Crystal; Case; Functional; Remark; Result
isolated slab with 8 metal-atom layers built from bulk non-polar Pbcn HfO2 in the (011) orientation; hkl in the 4.9 × 5.7 × 5.2 Å cell setting, 3 H2O/38 Å² adsorbed on each face; r²SCAN+rVV10; not checked against measurements; "average Bader charge on the cations of cation plane 1, counting inwards from the surface (mean of the two sides) 2.67 e; average Bader charge on the cations of cation plane 2, counting inwards from the surface (mean of the two sides) 2.66 e; average Bader charge on the cations of cation plane 3, counting inwards from the surface (mean of the two sides) 2.66 e; average Bader charge on the cations of cation plane 4, counting inwards from the surface (mean of the two sides) 2.67 e"
theta-Al2O3 (010) slab model (space group C2/m, 10 cation layers, no substrate); hkl in the 11.8 × 2.9 × 5.6 Å cell setting, 3 H2O/64 Å² adsorbed on each face; r²SCAN+rVV10; not checked against measurements; "average Bader charge on the cations of cation plane 1, counting inwards from the surface (mean of the two sides) 2.49 e; average Bader charge on the cations of cation plane 2, counting inwards from the surface (mean of the two sides) 2.51 e; average Bader charge on the cations of cation plane 3, counting inwards from the surface (mean of the two sides) 2.50 e; average Bader charge on the cations of cation plane 4, counting inwards from the surface (mean of the two sides) 2.50 e; average Bader charge on the cations of cation plane 5, counting inwards from the surface (mean of the two sides) 2.50 e"
a free-standing (0001) film of 6 cation layers cut from wurtzite (P63mc) GaN; 2×2 cell, with 4 × (Cl⁻ added on the positive face and H⁺ added on the negative face) per 35 Å² cell; r²SCAN+rVV10; "not checked against measurements; the relaxation didn't fully converge"; "layer-averaged cation Bader charge (cation layer 1, numbered from the positive face of the polarisation) 1.62 e; layer-averaged cation Bader charge (cation layer 2, numbered from the positive face of the polarisation) 1.62 e; layer-averaged cation Bader charge (cation layer 3, numbered from the positive face of the polarisation) 1.62 e; layer-averaged cation Bader charge (cation layer 4, numbered from the positive face of the polarisation) 1.62 e; layer-averaged cation Bader charge (cation layer 5, numbered from the positive face of the polarisation) 1.61 e; layer-averaged cation Bader charge (cation layer 6, numbered from the positive face of the polarisation) 1.62 e"
a free-standing (110) film of 10 cation layers cut from rock salt (Fm-3m) ZnO; 2×2 cell, with 3 H2O taken up on each face per 51 Å² cell; r²SCAN+rVV10; not checked against measurements; "average Bader charge on the cations of cation plane 1, counting inwards from the surface (mean of the two sides) 1.31 e; average Bader charge on the cations of cation plane 2, counting inwards from the surface (mean of the two sides) 1.33 e; average Bader charge on the cations of cation plane 3, counting inwards from the surface (mean of the two sides) 1.32 e; average Bader charge on the cations of cation plane 4, counting inwards from the surface (mean of the two sides) 1.32 e; average Bader charge on the cations of cation plane 5, counting inwards from the surface (mean of the two sides) 1.32 e"